Calculated properties

## clean (100)-oriented TiN surface, trimethylindium adsorbed, cell footprint 1.16 nm²
transition-state theory on optB88-vdW//r²SCAN+rVV10 results
remark: not checked against measurements
Arrhenius parameter Ea of molecular desorption at 250 °C: 1.17 eV
log10(k_des/s⁻¹) for molecular desorption at 150 °C: 4.2
log10(k_des/s⁻¹) for molecular desorption at 250 °C: 6.8
log10(k_des/s⁻¹) for molecular desorption at 350 °C: 8.6
log10(k_des/s⁻¹) for molecular desorption at 450 °C: 9.9

## O⁻ production by DEA to gas-phase SeOBr with SeBr as the neutral fragment
r²SCAN-D4//ωB97X-D3(BJ) results
remark: not checked against measurements
thermochemical onset at 0 K: 2.63 eV